Relaxed structures from a DFT study of these cases:
- a Ga dangling bond (backed by three N) with added Br near the interface of SiO2 on the polar faces of GaN
- a Ga dangling bond (backed by three N) near the interface of SiO2 on the polar faces of GaN

They can include metastable forms and reference structures, such as a clean host or a free molecule. Learned potentials proposed many of the starting structures, and made any amorphous part.

A periodic cell (BrGa79H5N75O73Si33, charge -2), relaxed in r2SCAN:
266
Lattice="11.4786 0 0 -0.4415 11.4701 0 0.483 -0.349 25.1699" pbc="T T T"
N 2.261 8.874 0.405
N 8.431 7.236 0.484
N 4.559 11.133 0.568
N 9.34 4.21 0.669
N 6.218 4.908 0.718
N 3.19 5.759 0.685
N 0.079 6.504 0.685
N 5.384 8.034 0.654
N 1.843 0.482 0.823
N 0.973 3.498 0.821
N 10.671 9.59 0.795
N 7.683 10.374 0.792
N 10.273 1.219 0.879
N 7.156 1.95 0.868
N 4.071 2.755 0.943
Ga 1.842 7.082 1.247
Ga 10.218 7.762 1.241
Ga 4.037 9.368 1.198
Ga 3.682 0.91 1.323
Ga 11.081 4.764 1.346
Ga 7.979 5.464 1.258
Ga 7.164 8.573 1.31
Ga 0.987 10.113 1.31
Ga 6.723 0.136 1.363
Ga 8.932 2.461 1.421
Ga 2.723 4.026 1.427
Ga 4.962 6.228 1.357
Ga 0.524 1.735 1.482
Ga 5.842 3.214 1.512
Ga 9.41 10.915 1.468
N 8.009 5.524 3.236
N 1.851 7.065 3.215
N 10.2 7.798 3.214
N 7.142 8.562 3.249
N 4.045 9.34 3.184
N 6.703 0.149 3.311
N 3.637 0.919 3.292
N 11.095 4.749 3.291
N 4.94 6.279 3.289
N 0.974 10.094 3.256
N 0.535 1.71 3.389
N 8.898 2.471 3.361
N 5.822 3.221 3.417
N 2.72 4.005 3.351
N 9.361 10.874 3.381
Ga 1.87 0.41 3.938
Ga 3.17 5.798 3.949
Ga 0.07 6.547 3.892
Ga 8.455 7.289 3.932
Ga 5.367 8.072 3.914
Ga 2.303 8.83 3.911
Ga 10.685 9.565 3.924
Ga 4.494 11.104 3.942
Ga 10.236 1.202 3.999
Ga 7.139 1.926 4.003
Ga 4.039 2.704 3.995
Ga 0.949 3.506 3.99
Ga 9.326 4.271 3.96
Ga 6.267 5.025 3.985
Ga 7.577 10.34 3.958
N 0.068 6.544 5.844
N 1.85 0.418 5.871
N 10.225 1.199 5.927
N 7.115 1.938 5.931
N 4.032 2.714 5.934
N 0.941 3.495 5.91
N 9.317 4.278 5.9
N 6.248 5.029 5.924
N 3.177 5.786 5.885
N 8.442 7.304 5.883
N 5.372 8.067 5.871
N 2.298 8.831 5.855
N 10.678 9.58 5.859
N 7.559 10.344 5.898
N 4.486 11.111 5.892
Ga 0.537 1.695 6.54
Ga 8.88 2.485 6.531
Ga 11.095 4.768 6.547
Ga 1.836 7.045 6.515
Ga 10.214 7.806 6.529
Ga 0.966 10.107 6.504
Ga 9.339 10.855 6.502
Ga 6.686 0.152 6.576
Ga 3.602 0.913 6.558
Ga 5.805 3.244 6.573
Ga 2.703 4.013 6.555
Ga 7.997 5.54 6.605
Ga 4.928 6.302 6.599
Ga 7.121 8.569 6.585
Ga 4.058 9.329 6.558
N 8.852 2.494 8.446
N 1.837 7.03 8.434
N 0.965 10.121 8.43
N 9.329 10.865 8.424
N 6.681 0.163 8.525
N 3.595 0.916 8.503
N 0.538 1.68 8.476
N 5.793 3.26 8.516
N 2.675 4.013 8.48
N 11.09 4.752 8.48
N 10.2 7.818 8.466
N 7.111 8.579 8.546
N 4.058 9.327 8.504
N 7.977 5.543 8.558
N 4.927 6.304 8.559
Ga 10.197 1.208 8.986
Ga 4.002 2.743 9.085
Ga 9.322 4.253 9.146
Ga 0.077 6.553 9.113
Ga 2.256 8.808 9.088
Ga 10.686 9.614 9.063
Ga 1.838 0.394 9.181
Ga 7.108 1.969 9.151
Ga 0.927 3.468 9.162
Ga 3.145 5.78 9.206
Ga 8.45 7.322 9.217
Ga 7.596 10.366 9.162
Ga 4.47 11.109 9.167
Ga 6.215 5.022 9.282
Ga 5.354 8.074 9.279
N 10.16 1.239 10.859
N 3.963 2.751 10.976
N 0.064 6.563 11.011
N 2.227 8.793 10.965
N 10.729 9.653 10.978
N 7.084 1.969 11.097
N 0.876 3.417 11.127
N 9.313 4.228 11.066
N 3.166 5.734 11.125
N 7.659 10.397 11.111
N 4.46 11.12 11.148
N 1.854 0.4 11.217
N 8.447 7.338 11.19
N 6.21 4.994 11.301
N 5.336 8.112 11.299
Ga 9.48 10.955 11.584
Ga 6.71 0.172 11.719
Ga 3.655 1.014 11.655
Ga 0.389 1.592 11.657
Ga 8.877 2.45 11.681
Ga 11.088 4.8 11.658
Ga 10.279 7.861 11.651
Ga 3.86 9.355 11.745
Ga 5.691 3.147 11.764
Ga 2.651 3.982 11.803
Ga 8.036 5.504 11.813
Ga 1.019 10.009 11.847
Ga 7.158 8.649 11.893
Ga 4.842 6.29 11.975
Ga 1.839 7.027 11.961
O 11.049 0.399 13.113
O 4.987 2.145 13.268
H 2.625 3.813 13.324
O 2.359 9.875 13.312
O 11.144 5.193 13.427
O 6.694 -0.054 13.493
O 9.053 2.057 13.459
O 8.459 5.367 13.563
O 7.314 8.978 13.688
O 4.869 6.276 13.824
Br 10.886 8.701 13.788
Si 9.933 0.945 14.221
Si 9.852 5.289 14.357
Si 7.138 10.422 14.389
O 8.604 11.124 14.671
Si 5.064 2.474 14.859
Si 2.679 9.52 14.886
O 6.205 3.643 14.99
O 3.359 8.075 15.044
Si 4.04 6.609 15.16
O 3.741 10.688 15.168
O 3.587 2.943 15.35
O 9.907 4.018 15.351
O 2.844 5.502 15.371
O 9.899 6.559 15.402
O 10.724 1.552 15.505
O 0.998 3.504 15.79
O 6.304 10.35 15.795
O 5.535 1.285 15.856
Si 2.533 4.019 15.941
O 1.504 9.612 16.014
Si 10.945 3.055 16.089
Si 4.942 11.162 16.11
O 7.564 5.701 16.161
Si 6.934 4.196 16.317
Si 8.756 6.783 16.493
O 4.933 6.667 16.564
O 8.397 8.379 16.649
O 7.957 3.104 16.93
O 10.581 9.9 16.906
O 5.765 4.356 17.442
Si 0.634 9.604 17.372
O 2.765 4.075 17.524
Si 9.118 9.552 17.519
O 4.461 10.822 17.614
O 10.481 3.097 17.668
O 8.182 10.859 17.794
Si 5.411 5.868 17.909
O 9.29 6.38 17.973
Si 8.939 3.065 18.222
O 0.701 8.191 18.21
O 1.146 10.788 18.388
O 6.739 6.369 18.755
Si 2.859 4.861 18.904
O 8.713 1.703 19.048
O 4.181 5.804 18.958
O 9.466 9.047 19.03
Si 5.02 -0.185 19.148
Si 8.133 0.206 19.131
O 1.567 5.809 19.118
Si 8.27 5.899 19.135
O 8.502 4.288 19.218
O 6.554 0.242 19.356
O 4.128 1.156 19.363
Si 1.094 7.298 19.52
Si 1.32 -0.154 19.91
O 2.969 3.669 19.972
O 4.129 10.013 20.072
O 1.715 1.396 20.164
O 2.346 8.032 20.232
Si 3.183 2.108 20.284
Si 9.593 10.003 20.34
O 10.807 11.06 20.257
O 8.273 10.914 20.445
O 8.702 6.592 20.528
O 11.338 7.066 20.578
Si 2.924 9.364 20.946
O 1.744 10.468 20.975
Si 9.917 7.317 21.314
O 9.756 8.917 21.504
O 3.919 2.211 21.713
O 5.325 0.05 22.323
O 3.238 8.944 22.487
Si 4.814 1.481 22.82
O 9.748 6.75 22.857
O 5.746 8.963 23.364
O 4.898 4.469 23.482
O 11.065 4.561 23.515
O 2.31 5.075 23.52
O 1.093 7.659 23.47
O 6.034 2.243 23.572
O 9.745 2.238 23.582
O 8.345 4.421 23.583
O 6.992 6.586 23.619
O 1.098 1.213 23.696
O 8.349 8.657 23.746
O 7.765 -0.236 23.752
O 4.287 6.91 23.76
Si 2.246 8.721 23.772
O 1.592 10.22 23.829
Ga 5.581 10.697 23.764
O 9.893 10.685 23.783
Ga 0.732 5.907 23.907
Si 8.549 7.075 23.912
O 3.679 1.025 23.953
Si 9.767 3.776 24.019
Ga 6.588 4.019 23.954
Ga 10.832 0.92 24.087
Si 3.76 5.396 24.063
Si 5.739 7.566 24.056
Si 2.275 0.291 24.239
Si 8.428 10.188 24.195
H 11.102 9.36 24.949
H 7.606 1.574 25.012
H 1.466 3.099 24.967
H 4.635 2.444 25.1

A periodic cell (BrGa79H5N75O73Si33, charge -1, net moment 1 μB), relaxed in r2SCAN:
266
Lattice="11.4786 0 0 -0.4415 11.4701 0 0.483 -0.349 25.1699" pbc="T T T"
N 2.257 8.874 0.415
N 8.427 7.235 0.487
N 4.554 11.132 0.577
N 9.335 4.211 0.679
N 6.212 4.909 0.727
N 3.184 5.76 0.695
N 0.075 6.505 0.694
N 5.379 8.032 0.661
N 1.839 0.481 0.831
N 0.968 3.498 0.829
N 10.666 9.589 0.803
N 7.679 10.371 0.799
N 10.268 1.218 0.888
N 7.15 1.95 0.876
N 4.066 2.756 0.953
Ga 1.837 7.083 1.249
Ga 10.212 7.762 1.241
Ga 4.034 9.367 1.199
Ga 3.677 0.91 1.323
Ga 11.076 4.764 1.347
Ga 7.973 5.465 1.258
Ga 7.16 8.571 1.309
Ga 0.982 10.112 1.312
Ga 6.718 0.135 1.363
Ga 8.926 2.46 1.421
Ga 2.718 4.027 1.43
Ga 4.957 6.228 1.361
Ga 0.519 1.733 1.484
Ga 5.837 3.215 1.516
Ga 9.405 10.914 1.47
N 8.002 5.526 3.242
N 1.844 7.065 3.224
N 10.193 7.799 3.221
N 4.039 9.339 3.193
N 6.696 0.148 3.316
N 3.63 0.919 3.299
N 11.09 4.749 3.298
N 4.932 6.28 3.297
N 7.133 8.562 3.254
N 0.968 10.094 3.262
N 0.529 1.709 3.396
N 8.891 2.47 3.367
N 5.815 3.222 3.424
N 2.713 4.006 3.358
N 9.355 10.873 3.388
Ga 1.864 0.409 3.938
Ga 3.163 5.798 3.949
Ga 0.063 6.548 3.889
Ga 8.448 7.29 3.93
Ga 5.359 8.073 3.915
Ga 2.296 8.832 3.913
Ga 10.68 9.566 3.924
Ga 4.487 11.104 3.942
Ga 10.23 1.202 3.996
Ga 7.132 1.926 4
Ga 4.031 2.704 3.995
Ga 0.943 3.506 3.989
Ga 9.319 4.271 3.956
Ga 6.259 5.026 3.984
Ga 7.57 10.339 3.956
N 0.059 6.545 5.848
N 1.842 0.416 5.877
N 10.218 1.199 5.929
N 7.105 1.939 5.931
N 4.022 2.714 5.94
N 0.935 3.494 5.915
N 9.308 4.279 5.901
N 6.238 5.031 5.929
N 3.169 5.787 5.892
N 8.432 7.307 5.887
N 5.36 8.069 5.879
N 2.289 8.832 5.862
N 10.672 9.582 5.866
N 7.549 10.343 5.901
N 4.478 11.111 5.898
Ga 0.53 1.694 6.535
Ga 8.87 2.485 6.523
Ga 11.086 4.765 6.538
Ga 1.827 7.047 6.51
Ga 10.204 7.808 6.522
Ga 0.959 10.108 6.508
Ga 9.329 10.856 6.495
Ga 6.678 0.153 6.571
Ga 3.593 0.914 6.556
Ga 5.797 3.244 6.568
Ga 2.695 4.014 6.553
Ga 7.989 5.54 6.598
Ga 4.919 6.303 6.598
Ga 7.11 8.57 6.583
Ga 4.047 9.331 6.561
N 8.842 2.492 8.441
N 1.826 7.032 8.435
N 0.958 10.12 8.442
N 9.319 10.864 8.42
N 6.672 0.164 8.523
N 3.585 0.918 8.506
N 0.532 1.679 8.477
N 5.784 3.261 8.514
N 2.667 4.017 8.485
N 11.079 4.747 8.475
N 10.185 7.819 8.463
N 7.094 8.579 8.55
N 4.042 9.332 8.513
N 7.969 5.545 8.555
N 4.917 6.307 8.567
Ga 10.188 1.209 8.976
Ga 7.099 1.969 9.146
Ga 3.995 2.744 9.081
Ga 9.31 4.25 9.134
Ga 0.058 6.549 9.082
Ga 2.244 8.808 9.087
Ga 10.671 9.616 9.059
Ga 1.83 0.397 9.183
Ga 0.917 3.467 9.158
Ga 3.136 5.781 9.193
Ga 8.435 7.324 9.21
Ga 7.586 10.368 9.156
Ga 4.463 11.116 9.163
Ga 6.211 5.02 9.271
Ga 5.338 8.08 9.283
N 10.152 1.242 10.849
N 3.952 2.765 10.974
N 0.041 6.556 10.983
N 2.214 8.778 10.975
N 10.71 9.653 10.975
N 7.075 1.971 11.094
N 0.869 3.414 11.126
N 9.3 4.229 11.053
N 3.147 5.746 11.125
N 7.646 10.399 11.104
N 4.45 11.131 11.142
N 1.855 0.394 11.226
N 8.434 7.339 11.188
N 6.198 4.996 11.289
N 5.312 8.125 11.309
Ga 11.068 4.786 11.649
Ga 10.261 7.863 11.637
Ga 9.463 10.962 11.568
Ga 6.703 0.176 11.721
Ga 3.655 1.028 11.658
Ga 0.381 1.584 11.652
Ga 8.868 2.451 11.674
Ga 5.684 3.148 11.763
Ga 2.639 3.98 11.806
Ga 8.026 5.502 11.808
Ga 1.793 7.014 11.816
Ga 3.844 9.385 11.759
Ga 7.145 8.655 11.893
Ga 0.999 10.006 11.866
Ga 4.846 6.292 11.965
O 11.056 0.398 13.098
O 4.978 2.127 13.257
H 2.621 3.843 13.327
O 2.45 9.849 13.29
O 9.057 2.054 13.447
O 11.146 5.236 13.401
O 6.69 -0.08 13.488
O 8.461 5.35 13.548
O 7.334 8.966 13.684
O 4.859 6.266 13.803
Br 11.037 8.668 13.756
Si 9.94 0.946 14.21
Si 9.856 5.303 14.343
Si 7.151 10.412 14.387
O 8.622 11.111 14.638
Si 5.074 2.466 14.854
Si 2.722 9.514 14.89
O 6.214 3.638 14.966
O 3.361 8.05 15.009
Si 4.051 6.592 15.157
O 3.78 10.676 15.175
O 3.597 2.934 15.342
O 9.935 4.034 15.332
O 2.855 5.489 15.362
O 9.89 6.592 15.361
O 10.727 1.557 15.49
O 5.557 1.283 15.849
O 1.013 3.494 15.772
O 6.333 10.351 15.8
Si 2.544 4.008 15.942
O 1.531 9.613 15.997
Si 10.958 3.059 16.078
O 7.575 5.704 16.133
Si 4.972 11.163 16.124
Si 6.947 4.197 16.295
O 4.95 6.666 16.546
Si 8.758 6.794 16.475
O 8.406 8.389 16.641
O 7.975 3.11 16.906
O 10.605 9.886 16.887
O 5.776 4.356 17.416
Si 0.658 9.599 17.363
O 2.769 4.07 17.523
Si 9.142 9.553 17.514
O 4.481 10.827 17.622
O 10.493 3.102 17.652
O 8.213 10.865 17.786
Si 5.428 5.866 17.895
O 9.303 6.378 17.947
Si 8.951 3.069 18.206
O 0.729 8.185 18.197
O 1.167 10.784 18.376
O 6.757 6.37 18.732
Si 2.875 4.86 18.903
O 4.195 5.807 18.939
O 8.726 1.709 19.032
O 9.492 9.047 19.022
Si 8.158 0.208 19.125
O 1.584 5.808 19.121
Si 8.287 5.901 19.117
Si 5.044 -0.187 19.161
O 8.514 4.291 19.2
O 6.58 0.236 19.353
O 4.156 1.154 19.38
Si 1.11 7.298 19.519
Si 1.342 -0.151 19.897
O 3.002 3.671 19.97
O 1.729 1.403 20.141
O 4.155 10.006 20.078
O 2.357 8.037 20.234
O 10.833 11.055 20.249
Si 3.198 2.109 20.286
Si 9.615 10.002 20.335
O 8.3 10.919 20.438
O 8.717 6.595 20.509
O 11.35 7.071 20.572
Si 2.941 9.367 20.948
O 1.772 10.483 20.968
Si 9.927 7.317 21.307
O 9.765 8.917 21.502
O 3.905 2.21 21.73
O 5.325 0.054 22.326
O 3.239 8.948 22.494
Si 4.809 1.482 22.828
O 9.744 6.747 22.85
O 5.744 8.964 23.375
O 4.895 4.471 23.491
O 11.062 4.561 23.529
O 2.305 5.072 23.532
O 1.092 7.658 23.478
O 6.028 2.244 23.587
O 9.735 2.237 23.596
O 8.341 4.427 23.597
O 6.988 6.585 23.624
O 1.095 1.216 23.709
O 8.349 8.655 23.75
O 7.762 -0.234 23.766
O 4.281 6.912 23.77
Si 2.245 8.721 23.774
O 1.585 10.217 23.838
Ga 5.578 10.698 23.765
O 9.892 10.683 23.796
Ga 0.729 5.907 23.91
Si 8.547 7.072 23.908
O 3.68 1.017 23.967
Si 9.762 3.776 24.027
Ga 6.583 4.02 23.957
Ga 10.828 0.92 24.09
Si 3.756 5.396 24.069
Si 5.735 7.565 24.06
Si 2.271 0.289 24.245
Si 8.425 10.185 24.199
H 7.598 1.574 25.02
H 1.462 3.099 24.975
H 11.097 9.36 24.957
H 4.632 2.446 25.109

A periodic cell (BrGa79H5N75O73Si33, charge +1, net moment 1 μB), relaxed in r2SCAN:
266
Lattice="11.4786 0 0 -0.4415 11.4701 0 0.483 -0.349 25.1699" pbc="T T T"
N 2.272 8.888 0.44
N 8.441 7.245 0.498
N 4.572 11.149 0.597
N 9.352 4.223 0.707
N 6.224 4.924 0.747
N 3.198 5.776 0.721
N 0.091 6.519 0.722
N 5.391 8.049 0.684
N 10.685 9.606 0.829
N 7.699 10.384 0.824
N 1.86 0.497 0.856
N 10.288 1.228 0.911
N 7.168 1.964 0.896
N 0.984 3.512 0.855
N 4.084 2.769 0.971
Ga 10.226 7.778 1.245
Ga 4.05 9.385 1.208
Ga 3.697 0.925 1.333
Ga 7.987 5.479 1.26
Ga 1.853 7.102 1.261
Ga 7.176 8.585 1.316
Ga 1.001 10.13 1.325
Ga 6.737 0.147 1.37
Ga 8.947 2.471 1.431
Ga 2.737 4.042 1.441
Ga 11.093 4.779 1.362
Ga 4.973 6.245 1.37
Ga 0.537 1.746 1.498
Ga 5.856 3.23 1.526
Ga 9.423 10.928 1.486
N 1.866 7.092 3.249
N 10.215 7.824 3.242
N 4.061 9.361 3.221
N 6.721 0.165 3.339
N 3.653 0.939 3.325
N 11.113 4.77 3.326
N 8.022 5.546 3.259
N 4.955 6.303 3.317
N 7.156 8.582 3.277
N 0.991 10.115 3.29
N 0.553 1.726 3.423
N 8.916 2.483 3.388
N 5.84 3.241 3.443
N 2.739 4.027 3.379
N 9.38 10.891 3.417
Ga 1.889 0.428 3.95
Ga 3.186 5.824 3.946
Ga 0.085 6.574 3.889
Ga 8.471 7.31 3.933
Ga 5.383 8.095 3.92
Ga 2.32 8.857 3.925
Ga 10.706 9.587 3.937
Ga 4.514 11.126 3.949
Ga 10.254 1.218 4.008
Ga 7.156 1.943 4.004
Ga 4.058 2.724 3.997
Ga 0.97 3.523 3.993
Ga 9.335 4.287 3.951
Ga 6.281 5.047 3.986
Ga 7.598 10.36 3.967
N 1.873 0.437 5.911
N 7.135 1.961 5.948
N 0.97 3.517 5.935
N 9.322 4.294 5.909
N 6.26 5.057 5.947
N 3.194 5.825 5.902
N 0.085 6.58 5.869
N 8.464 7.331 5.906
N 5.389 8.096 5.907
N 2.319 8.866 5.899
N 10.708 9.611 5.901
N 7.589 10.37 5.933
N 4.511 11.14 5.925
N 10.251 1.215 5.961
N 4.055 2.741 5.957
Ga 0.561 1.717 6.537
Ga 8.898 2.498 6.523
Ga 2.738 4.051 6.534
Ga 11.101 4.79 6.493
Ga 1.856 7.078 6.505
Ga 10.228 7.843 6.528
Ga 0.988 10.135 6.53
Ga 9.367 10.875 6.524
Ga 6.714 0.181 6.576
Ga 3.628 0.946 6.556
Ga 5.831 3.265 6.568
Ga 8.013 5.564 6.589
Ga 4.943 6.328 6.594
Ga 7.144 8.594 6.579
Ga 4.082 9.364 6.564
N 11.085 4.777 8.433
N 6.716 0.193 8.548
N 3.625 0.96 8.525
N 0.577 1.714 8.509
N 8.878 2.491 8.457
N 5.827 3.281 8.53
N 2.727 4.082 8.481
N 1.852 7.078 8.462
N 10.213 7.866 8.496
N 0.999 10.152 8.511
N 9.377 10.874 8.481
N 7.994 5.569 8.563
N 4.934 6.335 8.591
N 7.137 8.602 8.563
N 4.085 9.375 8.551
Ga 10.226 1.227 8.987
Ga 0.065 6.56 9.014
Ga 4.033 2.786 9.083
Ga 0.966 3.55 9.052
Ga 9.326 4.257 9.101
Ga 2.293 8.852 9.071
Ga 10.725 9.634 9.138
Ga 1.893 0.436 9.194
Ga 7.137 1.995 9.167
Ga 3.16 5.834 9.207
Ga 8.465 7.34 9.209
Ga 7.617 10.389 9.162
Ga 4.509 11.177 9.166
Ga 6.235 5.043 9.258
Ga 5.394 8.101 9.257
N 10.239 1.251 10.899
N 0.029 6.541 10.916
N 3.978 2.841 10.977
N 0.935 3.563 11.012
N 9.304 4.213 11.021
N 2.41 8.698 11.017
N 7.117 1.999 11.143
N 10.774 9.646 11.113
N 7.67 10.417 11.119
N 3.117 5.874 11.21
N 8.471 7.339 11.22
N 4.485 11.212 11.166
N 1.893 0.511 11.284
N 6.193 5.031 11.282
N 5.385 8.143 11.3
Ga 0.491 1.787 11.374
Ga 11.046 4.786 11.591
Ga 10.287 7.844 11.625
Ga 9.447 10.975 11.597
Ga 8.919 2.453 11.724
Ga 1.68 7.063 11.702
Ga 4.019 9.454 11.663
Ga 6.754 0.21 11.776
Ga 3.719 1.124 11.795
Ga 5.711 3.183 11.762
Ga 2.666 4.04 11.802
Ga 8.028 5.487 11.787
Ga 7.201 8.672 11.918
Ga 4.885 6.335 11.992
Ga 0.666 10.468 12.302
O 11.038 -0.089 13.196
O 4.876 2.027 13.227
H 2.572 3.879 13.314
O 9.199 1.783 13.4
O 11.085 5.021 13.369
O 2.117 10.074 13.361
O 6.736 -0.106 13.529
O 8.396 5.123 13.504
Br 0.23 7.852 13.656
O 7.354 8.937 13.71
O 4.841 6.264 13.811
Si 10.011 0.712 14.284
Si 9.787 5.132 14.313
Si 7.131 10.357 14.468
O 3.193 8.029 14.73
Si 4.976 2.407 14.841
O 8.596 11.01 14.824
O 6.142 3.555 14.877
Si 2.596 9.533 14.86
O 3.791 10.573 15.038
Si 3.954 6.621 15.113
O 3.51 2.93 15.287
O 9.862 3.868 15.293
O 2.778 5.491 15.297
O 9.805 6.48 15.254
O 10.849 1.434 15.459
O 5.438 1.22 15.829
O 0.949 3.497 15.769
O 6.25 10.29 15.835
Si 2.48 4.014 15.925
O 7.473 5.701 16.014
Si 10.928 2.957 16.067
O 1.547 9.593 16.076
Si 4.872 11.096 16.106
Si 6.843 4.198 16.205
Si 8.691 6.746 16.392
O 4.8 6.772 16.52
O 8.401 8.351 16.561
O 10.597 9.826 16.83
O 7.857 3.129 16.861
O 5.624 4.409 17.256
Si 0.621 9.571 17.411
O 2.728 4.092 17.49
Si 9.127 9.513 17.459
O 10.392 2.994 17.61
O 4.27 10.77 17.56
O 8.203 10.827 17.712
Si 5.332 5.902 17.829
O 9.23 6.305 17.854
Si 8.839 3.031 18.158
O 0.699 8.15 18.214
O 1.085 10.769 18.416
O 6.697 6.348 18.633
Si 2.828 4.842 18.898
O 4.138 5.807 18.91
Si 8.076 0.146 19.038
O 8.574 1.67 18.961
O 9.475 9.027 18.973
Si 4.934 -0.247 19.104
O 1.527 5.768 19.134
Si 8.221 5.869 19.053
O 6.492 0.109 19.189
O 8.437 4.258 19.154
O 4.103 1.121 19.362
Si 1.061 7.258 19.542
Si 1.27 -0.175 19.947
O 2.972 3.631 19.931
O 4.065 9.972 20.056
O 1.695 1.367 20.195
Si 3.167 2.077 20.291
O 2.307 7.982 20.269
Si 9.541 9.98 20.299
O 10.752 11.046 20.276
O 8.657 6.572 20.435
O 8.209 10.877 20.361
O 11.284 7.048 20.568
Si 2.878 9.328 20.959
O 1.688 10.422 20.995
Si 9.847 7.292 21.271
O 9.656 8.889 21.462
O 3.908 2.206 21.717
O 5.335 0.063 22.324
O 3.226 8.939 22.501
Si 4.817 1.492 22.824
O 9.681 6.726 22.812
O 5.739 8.98 23.397
O 4.898 4.481 23.515
O 1.08 7.677 23.518
O 9.747 2.248 23.63
O 6.033 2.255 23.588
O 8.348 4.438 23.634
O 11.062 4.587 23.555
O 2.31 5.079 23.561
O 6.977 6.592 23.645
O 1.111 1.233 23.739
O 7.778 -0.223 23.792
O 4.278 6.928 23.799
Si 2.247 8.73 23.793
O 8.352 8.661 23.779
Ga 5.593 10.718 23.764
O 9.91 10.686 23.817
Ga 0.739 5.921 23.927
Si 8.537 7.074 23.912
O 1.603 10.231 23.869
O 3.698 1.031 23.978
Si 9.772 3.789 24.049
Ga 6.588 4.027 23.964
Ga 10.843 0.926 24.101
Si 3.762 5.409 24.089
Si 5.733 7.581 24.078
Si 8.441 10.193 24.217
Si 2.29 0.305 24.263
H 7.619 1.589 25.039
H 1.478 3.111 25.001
H 11.116 9.381 24.982
H 4.65 2.456 25.126
